Q: What does HISS give for W on Hf's site next to interstitial H in HfZrO4 [Pc] (net spin 2 μB at charge +1 and 1 μB at charge 0, in a metastable form at charge 0) (remark: the host also self-traps holes; such values missed their lab check)?
A: The free-to-bound emission linewidth at 0 K (hole capture in charge state 0) is 0.53 eV.